At the r²SCAN level, Ge on Se's site in zinc-blende ZnSe (F-43m) shows a Bader charge of the Ge atom (defect charge +4) of 0.72 e.